DFT results

| Compound | System | Method | Remark | Shortest I–Pt bond length between adsorbate and surface [Å] | Shortest H–Pt bond length between adsorbate and surface [Å] | max. I-Si bond length (adsorbate) [Å] | max. Si-H bond length (adsorbate) [Å] |
|---|---|---|---|---|---|---|---|
| SiH2I2 adsorbed on silicon-terminated PtSi(011) (lattice axes b < a < c) with a precoverage of 17.7 Pt per nm² | 1.58 nm² cell | rev-vdW-DF2 | an adsorbed state may be short-lived; it may split as it lands | 2.76 | 1.94 | 2.55 | 1.54 |